{"formula": "orthorhombic Ni2Y2Si", "sg": "Immm, #71", "xc": "vdW-DF2", "density of states within about 0.2 eV of the Fermi energy [states/eV per atom]": 0.715}